First-principles data

CaMg4Ge3 (calcium magnesium germanide) [P4/mmm]; r²SCAN (remark: metallic, and in good metals electrons carry most of the heat); Pugh's ratio B/G 1.55; compressional wave velocity 5.51 km/s; transverse speed of sound 3.24 km/s; mean sound speed 3.59 km/s; Debye temperature (Θ_D) 382 K; minimum lattice thermal conductivity κ_min 0.85 W/(m K)
MgRh2PdB (magnesium rhodium palladium boride) [P4/mmm]; r²SCAN; Rh magnetic moment 0.25 Bohr magnetons; Pd magnetic moment 0.14 Bohr magnetons
CrNbI6 [Cm]; r2SCAN+U+rVV10; magnitude of the Nb quadrupole coupling constant 78.7 MHz; highest zero-field quadrupole resonance frequency of the Nb nuclei 13.0 MHz
Ti3NiPt2 [Cmmm]; r²SCAN; electric field gradient V_zz at Ni -2.36 ×10²¹ V/m²; asymmetry parameter of the electric field gradient at Ni 0.05; magnitude of the Ni quadrupole coupling constant 9.23 MHz; highest zero-field quadrupole resonance frequency of the Ni nuclei 4.61 MHz